DFT results

DFT-HSE06 predicts that Sc2In2GaN5 (space group Immm) has a ΔE_f of -0.7 eV per atom. DFT-PBEsol gives a (10-10) film of Hf3RhCo2Al3 (about 12 Å thick (on the ordered crystal's own axes), with Ti for the outermost Hf) a theoretical bandgap energy of 0.0 eV. DFT-HSE06 gives a 2D form of ZrTeS4 a theoretical largest E_g near the Fermi energy of 1.787 eV and a theoretical ε(lowest unoccupied) − ε(highest occupied) of 1.787 eV. r2SCAN+SOC predicts that a (110)-oriented surface of Sc5Ru4Au (space group P4/mmm) (film thickness 9.1 Å) has a theoretical bandgap energy of 0.0 eV. GAM gives a 2D form of NiPSe3 (space group C2/m) (2L) (remark: not the ground state) a net magnetic moment μ of 0.4 μ_B/atom. DFT-PBEsol gives Al2AsSb (space group R-3m) an electronic density of states near the Fermi level (within about 0.4 eV) of 0.359 states/eV per atom. r2SCAN+SOC predicts that a (110)-oriented surface of ScIrCoIn (space group F-43m) (film thickness 4.4 Å) has an E_surf of 1.4 J m⁻². DFT-HSE06 gives TaNbMo2 (space group P4/mmm) an electronic density of states near the Fermi level (within about 0.4 eV) of 0.610 states/eV per atom. SCAN+rVV10 predicts that a neutral B interstitial in Sb3Te2S (space group P-3m1) (48-atom cell) (remark: doubtful) has a net spin magnetisation per cell of 0.045 μB and a largest single-site spin moment (m_max) of 0.005 μB. DFT-r2SCAN gives carbon replacing nitrogen (CN) (site 1 of 2) in Sc2Hf3NbN6 (space group C2/m) (substituted fraction x = 1/18) a unit-cell edge length a of 5.519 Å, a lattice constant b of 9.574 Å, a c of 5.496 Å, a mean distance between the dopant and its 6 nearest neighbours of 2.229 Å and a lattice volume change on a per-atom basis of 0.447 %. DFT-r2SCAN predicts that rubidium replacing barium (RbBa) in BaAg3In4 (space group P4/mmm) (substituted fraction x = 1/4) has a unit-cell edge length a of 4.742 Å, a c of 9.223 Å, a mean distance between the dopant and its 16 nearest neighbours of 3.736 Å and a lattice volume change on a per-atom basis of 0.256 %. DFT-r2SCAN predicts that a (100)-oriented surface of ScPtCu (space group I4mm) (film thickness 8.4 Å) has an average nearest-neighbor distance of 2.655 Å, a separation of the film's two opposite outermost atomic planes of 6.591 Å and a shortest nearest-neighbor distance of 2.627 Å.